Computed values

1. In3 Lu5 [P6₃/mcm]: LAK formation enthalpy -0.39 eV atom⁻¹